Simulation summary

formula  space group  case  functional  remark  highest zone-center phonon frequency [cm⁻¹]
tetragonal AgLi2PS4  I-42m, no. 121  +2.25% shear strain between [100] and [001]  PET-OMat-S (machine-learned potential)  without LO-TO splitting  510